DFT (r2SCAN) predicts that BaAg2CrS4 (I-42m, #121) has a minimum chromium–sulfur bond distance d_min of 2.19 Å, a minimum silver–sulfur bond distance d_min of 2.58 Å and a minimum barium–sulfur bond distance d_min of 3.24 Å.